Calculated properties

Formula; Symmetry; System; Functional; Result
ordered In0.5Ga0.5P0.25As0.75; #156; +3.6% uniaxial strain along [0001]; r²SCAN+rVV10+SOC; "total energy per atom referenced to zero strain 12.59 meV per atom; tension-positive uniaxial stress 4.496 GPa"
lutetium tungsten oxide (LuWO4); #13; +2.4% biaxial strain in the (010) plane; MACE-MPA-0 (machine-learned potential); "total energy per atom referenced to zero strain 11.08 meV per atom; average in-plane stress (tensile positive) 6.050 GPa"
ZrRu2Si; Fm-3m; -1% uniaxial strain along [001]; r2SCAN; "total energy per atom referenced to zero strain 1.744 meV per atom; tension-positive uniaxial stress -3.685 GPa"
rubidium mercury scandium fluoride (RbHgScF6); #149; +2.4% uniaxial strain along [11-20]; vdW-DF-C09; "total energy per atom referenced to zero strain 0.852 meV per atom; tension-positive uniaxial stress 0.671 GPa"
chalcopyrite beryllium silicon nitride; #122; +2% biaxial strain in the (110) plane; PBEsol; "total energy per atom referenced to zero strain 11.25 meV per atom; average in-plane stress (tensile positive) 10.65 GPa"
In3GaAlSb5; R3m; +1.5% shear strain between [0001] and [1-100]; r2SCAN; "total energy per atom referenced to zero strain 0.521 meV per atom; shear stress 0.339 GPa"
Ga3AlN3P; R3m; +2% biaxial strain in the (0001) plane, other dimensions held; r2SCAN; "total energy per atom referenced to zero strain 12.47 meV per atom; average in-plane stress (tensile positive) 7.352 GPa"
Cs2SeI4; #139; +1.2% biaxial strain in the (001) plane; r²SCAN+D3(BJ); "total energy per atom referenced to zero strain 0.638 meV per atom; average in-plane stress (tensile positive) 0.169 GPa"
ZnAl2O4 spinel; Fd-3m; -1% biaxial strain in the (001) plane; PET-MAD-S 1.6 (machine-learned potential); "total energy per atom referenced to zero strain 1.694 meV per atom; average in-plane stress (tensile positive) -2.909 GPa"
chalcopyrite magnesium germanium diphosphide; -; +1% biaxial strain in the (100) plane; r²SCAN+D3(BJ)-ATM; "total energy per atom referenced to zero strain 1.407 meV per atom; average in-plane stress (tensile positive) 1.023 GPa"
tetragonal platinous sulfide; -; +1% uniaxial strain along [100]; PET-OMat-S (machine-learned potential); "total energy per atom referenced to zero strain 0.762 meV per atom; tension-positive uniaxial stress 1.308 GPa"
strontium copper telluride (SrCu2Te2); #139; -2.4% uniaxial strain along [100]; PET-MAD-S 1.6+D3(BJ) (machine-learned potential); "total energy per atom referenced to zero strain 4.461 meV per atom; tension-positive uniaxial stress -2.522 GPa"